We ran PW91 on AuCu$_{3}$ (No. 187) and found that its density of states within about 0.4 eV of the Fermi level is 0.320 states/eV per atom. When ordered Si$_{0.5}$Sn$_{0.5}$ (No. 156) is calculated with r2SCANh, the theoretical widest gap near the Fermi level is 1.110 eV and the theoretical gap between filled and empty levels is 1.110 eV. When a neutral vacancy on the sulfur sublattice (next to 2 Nb and 1 W) in a sheet of NbWReS$_{6}$ (27-atom host supercell) is calculated with DFT (PBE), the electron affinity is 4.5 eV. When wurtzite CdO is calculated with DFT (r2SCAN), the lattice constant a is 3.666 Å, the lattice constant c is 5.660 Å, the density is 6.474 g/cm³, the mean distance to the nearest neighbour is 2.200 Å and the shortest distance between two atoms is 2.200 Å. As measured, CdO (rock-salt, Fm-3m) has a density of 8.15 g/cm³. When a sheet of FeOCl (No. 59) (1L) is calculated with DFT (r2SCAN) (remark: not the ground state), the net magnetic moment is 1.7 μB per atom. When a sheet of ordered InSe$_{0.5}$S$_{0.5}$ (No. 156) (1L) is calculated with r2SCAN+D3(BJ) (remark: doubtful: it includes the strain energy of another functional's geometry), the formation energy is -0.7 eV per atom. When the (010) surface of Ag3Zn (C2/m) (7.1 Å film) is calculated with DFT (LDA), the surface energy is 1.4 J/m². We ran DFT (PBEsol) on a neutral zinc antisite on the gold site in B2 ZnAu (No. 221) (32-atom host supercell) and found that its density of states within about 0.4 eV of the Fermi level is 0.231 states/eV per atom. When ordered Sc$_{0.25}$In$_{0.75}$N (No. 221) is calculated with PET-MAD-S 1.6 (machine-learned potential), the bulk modulus is 183 GPa. When a sheet of PbSnI6 (R3) (1 layer) is calculated with DFT (LDA) (remark: doubtful: it includes the strain energy of another functional's geometry), the formation energy is -0.7 eV per atom. We ran DFT (LDA) on the (10-10) surface of SmTe (P63/mmc) (3.8 Å film) and found that its surface energy is 0.7 J/m². We ran PET-OMAD-S+D3(BJ) (machine-learned potential) on a sheet of SnO (No. 31) (3-layer slab) and found that its cleavage energy is 0.6 J/m². We ran AM05 on AuCuSnBi (No. 156) and found that its density of states within about 0.4 eV of the Fermi level is 0.393 states/eV per atom. When the (100) surface of LuRu2Si2 (I4/mmm) (8.3 Å film) is calculated with PET-OMAD-S (machine-learned potential), the surface energy is 2.3 J/m². When a neutral vacancy on the titanium sublattice in TiTaN$_{2}$ (No. 164) (36-atom host supercell) is calculated with DFT (LDA), the density of states within about 0.4 eV of the Fermi level is 0.501 states/eV per atom. When the (11-20) surface of Cd3S2Se (P3m1) (6.4 Å film) is calculated with PET-MAD-S 1.6 (machine-learned potential), the surface energy is 0.5 J/m². We ran DFT (PBEsol) on ordered MnP$_{0.5}$As$_{0.5}$ (No. 26) and found that its lattice constant a is 3.249 Å, its lattice constant b is 5.906 Å, its lattice constant c is 5.278 Å, its density is 7.076 g/cm³, its mean distance to the nearest neighbour is 2.284 Å and its shortest distance between two atoms is 2.242 Å. When a (001) slab of Si (H-terminated 8.2 Å slab) is calculated with DFT (PBE), the electron affinity is 3.7 eV. We ran DFT (PBEsol) on a (11$\bar{2}$0) slab of ZnSiN$_{2}$ (No. 156) (9.1 Å thick) and found that its ionization potential is 5.2 eV. When the (001) surface of TiGeSi (C2/c) (8.6 Å film) is calculated with DFT (PBEsol), the work function is 3.9 eV. We ran DFT (PBEsol) on InBNSb (No. 160) and found that its density of states within about 0.4 eV of the Fermi level is 0.120 states/eV per atom. When Hf$_{2}$VC$_{3}$ (No. 10) is calculated with DFT (r2SCAN), the density of states within about 0.4 eV of the Fermi level is 0.319 states/eV per atom. When a (010) slab of TiMo (No. 65) (13.9 Å thick) is calculated with DFT (PBEsol), the work function is 4.7 eV. We ran DFT (LDA) on ordered PbS$_{0.5}$Se$_{0.5}$ (No. 123) and found that its lattice constant a is 4.203 Å, its lattice constant c is 5.940 Å, its density is 8.314 g/cm³, its mean distance to the nearest neighbour is 2.970 Å and its shortest distance between two atoms is 2.970 Å.